formula; system; theory; remark; ¹⁷O QCC (C_Q) [MHz]
a-InGaZnO4 (low density, 4.75 g/cc); "O atom (bonded to 1 In, 1 Ga and 1 Zn; 3.94 Å from the defect) at an O vacancy holding two H (charge +2; as one H on metal and a hydroxyl; the missing O was bonded to 2 In, 1 Ga and 1 Zn; nearest metals Zn at 2.0 Å, Ga at 2.1 Å, In at 2.6 Å, In at 2.7 Å and Ga at 3.3 Å)"; LAK on r²SCAN geometries; "such values missed their lab check; a learned potential made the glass"; 5.17